Calculated properties

Formula; System; Theory; Remark; Result
a 5-layer stack of MoSe2 in AbA CaC BcB CaC AbA stacking; sites lettered from the bottom, anions in capitals; r2SCAN+rVV10; not checked against measurements; "CBM energy at 0.56 of the distance from Γ to K, referenced to the top-surface vacuum level -4.192 eV; proportion of the conduction-band-edge state localised in layer 1 from the bottom 6 %; proportion of the conduction-band-edge state localised in layer 2 from the bottom 23 %; proportion of the conduction-band-edge state localised in layer 3 from the bottom 42 %; proportion of the conduction-band-edge state localised in layer 4 from the bottom 23 %; proportion of the conduction-band-edge state localised in layer 5 from the bottom 6 %"
5-layer stack of InSe in AbbA BccB CaaC AbbA CaaC stacking; stacking sequence read from the bottom up, capital letters denote anions; r2SCAN+rVV10; not checked against measurements; "conduction band edge at Γ with respect to the vacuum level above the slab -4.580 eV; proportion of the conduction-band-edge state localised in layer 1 from the bottom 12 %; proportion of the conduction-band-edge state localised in layer 2 from the bottom 22 %; proportion of the conduction-band-edge state localised in layer 3 from the bottom 27 %; proportion of the conduction-band-edge state localised in layer 4 from the bottom 24 %; proportion of the conduction-band-edge state localised in layer 5 from the bottom 14 %"